1. hexagonal La₂O₃ (space group No. 164), Hf-Hf pair (HfLa–HfLa), O site (4 × La, 2.37–2.45 Å), q = 0: DFT-r2SCAN (remark: such values missed their lab check) initial-state O 1s binding-energy shift from the perfect crystal (one atom 4.0 Å from the defect's centre) 0.37 eV, initial-state O 1s binding-energy shift from the perfect crystal (one atom 4.3 Å from the defect's centre) 0.37 eV
2. monoclinic HfO2 (space group P21/c), Sc on Hf's site next to Si on Hf's site, charge -1: DFT-r2SCAN (remark: such values missed their lab check) initial-state O 1s binding-energy shift from the perfect crystal (one atom 4.3 Å from the defect's centre) -0.81 eV
3. α-Al₂O₃, vacancy-Ca pair (VAl–CaAl), in the q = -2 charge state: DFT-r2SCAN (remark: such values missed their lab check) initial-state O 1s binding-energy shift from the perfect crystal (one atom 1.1 Å from the defect's centre) -1.61 eV, initial-state O 1s binding-energy shift from the perfect crystal (one atom 1.9 Å from the defect's centre) -1.02 eV, initial-state O 1s binding-energy shift from the perfect crystal (one atom 2.1 Å from the defect's centre) -1.17 eV, initial-state O 1s binding-energy shift from the perfect crystal (one atom 2.2 Å from the defect's centre) -0.90 eV, initial-state O 1s binding-energy shift from the perfect crystal (one atom 2.4 Å from the defect's centre) -1.14 eV, initial-state O 1s binding-energy shift from the perfect crystal (one atom 2.7 Å from the defect's centre, the lower in value of 2 sorts there) -1.42 eV
4. monoclinic O₂Zr (space group No. 14), F-Y pair (Fᵢ–Y_Zr), in the q = -2 charge state: DFT-r2SCAN (remark: such values missed their lab check) initial-state O 1s binding-energy shift from the perfect crystal (one atom 3.0 Å from the defect's centre, the highest in value of 3 sorts there) -0.24 eV, initial-state O 1s binding-energy shift from the perfect crystal (one atom 3.1 Å from the defect's centre) -0.37 eV, initial-state O 1s binding-energy shift from the perfect crystal (one atom 3.3 Å from the defect's centre) -0.47 eV, initial-state O 1s binding-energy shift from the perfect crystal (one atom 3.4 Å from the defect's centre) -0.39 eV, initial-state O 1s binding-energy shift from the perfect crystal (one atom 3.5 Å from the defect's centre) -0.58 eV, initial-state O 1s binding-energy shift from the perfect crystal (one atom 3.7 Å from the defect's centre) -0.48 eV